AuPS4 in P-1, No. 2 | r2SCAN+rVV10 | Δa/a (%) per 1% ΔV/V: 0.30 | per cent change in b-axis length for a unit-cell volume change of 1 per cent: 0.30 | percent c-axis strain at 1% volumetric strain: 0.52